First-principles data

orthorhombic C5HfScW3 (Pmm2) by r2SCAN => ΔHf -0.5 eV per atom
rhombohedral Ge3Rh4Sb6Se3 (R-3) by r²SCAN+rVV10 => ΔHf -0.4 eV per atom
LaNd2Ir (Pnma) by r2SCAN => ΔHf -0.5 eV per atom
MoBO3 (R-3c) by r2SCAN => ΔHf -2.2 eV per atom
trigonal Hf2PdTe4 (P-3m1) by r²SCAN+rVV10 => ΔHf -0.8 eV per atom
tetragonal Ba3Ir2O7 (I4/mmm) by r2SCAN => ΔHf -2.0 eV per atom
tetragonal Cr2O6Sn (P42/mnm) by r2SCAN => ΔHf -2.0 eV per atom
monoclinic AlCuPt4 (Cm) by LDA => ΔHf -0.5 eV per atom
tetragonal NbSb4TiZn2Zr8 (I-42m) by r²SCAN+rVV10 => ΔHf -0.7 eV per atom
hexagonal Fe3Hf2Si (P63/mmc) by PBEsol => ΔHf -0.6 eV per atom
triclinic Cu3Tb7Te12 (P1) by r²SCAN+rVV10 => ΔHf -1.3 eV per atom
AgCu2AsS4 (I-4) by HSE06+D3 => ΔHf -0.2 eV per atom
La7C54 (P-31m) by r²SCAN+rVV10 => ΔHf -0.1 eV per atom
CaSc4O6 (C2/m) by r2SCAN => ΔHf -3.5 eV per atom
cubic O6Sc3Tl (Ia-3) by r2SCAN => ΔHf -3.0 eV per atom
tetragonal Ag2La5Sb (I4/mcm) by r²SCAN+rVV10 => ΔHf -0.5 eV per atom
rhombohedral AlO3Sc (R-3) by HSE06+D3 => ΔHf -3.5 eV per atom
monoclinic Ga5InS6 (Cm) by r2SCAN => ΔHf -0.8 eV per atom
orthorhombic Mo2O13Re2 (Cmc21) by r²SCAN+U+rVV10 => ΔHf -1.8 eV per atom
orthorhombic BaHfTe3 (Pnma) by r2SCAN => ΔHf -1.4 eV per atom
tetragonal As16Ge8SrZn7 (P-4) by HSE06 => ΔHf -0.2 eV per atom
trigonal H6Li2N2Te (P-3m1) by vdW-DF3-opt2 => ΔHf -0.5 eV per atom
tetragonal Cd2NbO7Sb (P4122) by r2SCAN => ΔHf -2.0 eV per atom
orthorhombic Mg2SrTe3 (Pnma) by r²SCAN+rVV10 => ΔHf -1.3 eV per atom
CsPt4Si4 (I422) by r2SCAN => ΔHf -0.4 eV per atom
V2Mo2O11 (P21/c) by r2SCAN => ΔHf -2.2 eV per atom
GeSe2 (P-3m1) by r²SCAN+rVV10 => ΔHf -0.2 eV per atom [measured: GeSe2 (phase not stated): formation enthalpy -93.2 kJ/mol (single crystal, 298.15 K, mean of two discrepant calorimetric methods, uncertainty 12 kJ/mol, fluorine combustion)]
orthorhombic CoPRuSi (Pmn21) by r2SCAN => ΔHf -0.6 eV per atom
P3N3F6 (Pnma) by r2SCAN => ΔHf -1.9 eV per atom
monoclinic Bi15NiO56SbTi15 (C2) by r2SCAN => ΔHf -2.3 eV per atom
tetragonal Si2TcW7 (P4/mmm) by r2SCAN => ΔHf -0.1 eV per atom
monoclinic CuLaSeTe (P21/c) by r²SCAN+rVV10 => ΔHf -1.4 eV per atom